Compound & Space group & System & Theory & Remark & ¹¹⁵In HFC tensor principal value closest to zero [MHz] & Indium-115 hyperfine tensor eigenvalue with the second-largest absolute value [MHz] & ¹¹⁵In HFC tensor principal value of greatest magnitude [MHz] \\
\hline
InGaZnO$_4$ & P2/m, #10 & In vacancy adjacent to W at the In position, Ga and Zn ordered in rows, charge -1, spin 1/2, on the In site with 6 O at a mean 2.19 Å and the In site with 6 O at a mean 2.19 Å, about C1 symmetry, nucleus: In with 6 O at 2.15 to 2.25 Å, 3.35 Å from the atom with the most spin & HSE & sensitive to the k-mesh; the isotropic part lacks core polarization & 374 & 376 & 388 \\
zinc-blende InP & F-43m & O on P's site next to S on P's site, charge +1, spin 1/2, about Cs symmetry, nucleus: In with 4 P at 2.55 to 2.58 Å, 7.05 Å from the atom with the most spin, mean of 2 alike & HSE & this charge is never the stable one; the isotropic part lacks core polarization & 65.2 & 66.0 & 73.5 \\
rutile SnO$_2$ & P4$_2$/mnm, #136 & N at the O position adjacent to In at the Sn position, charge +3, spin 1/2, about C1 symmetry, nucleus: In with 4 O at 1.97 to 2.23 Å and 1 N at 2.29 Å, part of the defect, 2.29 Å from the atom with the most spin & HSE & the isotropic part lacks core polarization & 34.0 & 34.7 & 93.3 \\